Crystal, Space group, System, Theory, Remark, Result
Hf6SnBi2, #189, uniaxial strain ε = -3% along [0001], r2SCAN+D3(BJ), -, density of states within about 0.2 eV of the Fermi level 0.510 states/eV per atom
Li2TiBr6, P-31m, -, TASK, -, hole mass (harmonic mean over directions) 1.060 m_e
YInOS2, #129, -, r2SCAN, -, shear modulus (Hill average) 36.90 GPa; Young's modulus (Hill average) 96.64 GPa; elastic constant C11 152.8 GPa; elastic constant C12 51.01 GPa; elastic constant C13 51.55 GPa
Fe5MnSi2, #115, -, SevenNet-l3i5 (machine-learned potential), -, bulk modulus 239 GPa
TiPtS4, P-3m1, -, r2SCAN+rVV10, doubtful: it includes the strain energy of another functional's geometry, formation energy -1.0 eV/atom
Ir3RuS8, #148, -, PBEsol, -, calculated band gap 0.0 eV
Nb4MnCrB4, #83, -, PBEsol, -, formation energy -0.7 eV/atom
B20 PtAl, #198, uniaxial strain ε = +0.5% along [110], r2SCAN+SOC, -, "density of states within about 0.2 eV of the Fermi level 0.191 states/eV per atom; energy relative to the unstrained cell 0.243 meV/atom; uniaxial stress, positive in tension 1.062 GPa"
LiCd3Ta2Pd18, I4mm, -, PET-OMAD-S (machine-learned potential), -, volume 15 Å³/atom
MnRh2Ga4, #123, -, HSE06, -, net magnetic moment 0.0 μB/atom
RuCoNi2, #44, "under uniaxial strain of +1.5% in the [001] direction, other dimensions fixed", r2SCAN, -, calculated band gap 0.0 eV
CaBi2GeO6, #146, -, PBEsol, -, median energy of the optical transitions 5.854 eV